Computed values

La4AgAl (space group P4/mmm) by vdW-DF-cx => electronic DOS in a window of about ±0.2 eV centered on the Fermi energy 1.172 states/eV per atom
Cd2SnPbAs2Sb2 (space group C2) by r²SCAN => electronic DOS in a window of about ±0.4 eV centered on the Fermi energy 0.120 states/eV per atom, E_mix (ref. CdSnAsSb and CdPbAsSb, both I212121) -0.067 meV per atom
B6P2AsSb3 (space group P3m1), neutral Sb vacancy (site 1 of 3), 48-atom cell, from the pure elements by optB86b-vdW (remark: doubtful: it includes the strain energy of another functional's geometry) => energy of formation 4.55 eV
(11-20)-oriented Al2BP2As surface (space group P3m1), 3.7 Å slab by PBEsol => electron affinity χ 4.08 eV